Computed values

Crystal & Symmetry & Case & Method & Remark & Calculated HOMO-LUMO energy gap ΔE$_{HL}$ [eV] \\
\hline
CdIn$_{4}$As$_{4}$Se & No. 160 & Ge incorporated on the As sublattice (Ge$_{As}$) (site 1 of 4), site fraction 1/16 & r²SCAN+rVV10 & doubtful: the moment doesn't fit the electron count, so bands are partly filled on this k-mesh & 0.000 \\
SnGe$_{5}$ & No. 156 & neutral Sn-on-Ge antisite (Sn$_{Ge}$) (site 5 of 10), 48-atom supercell & TPSS & - & 0.000 \\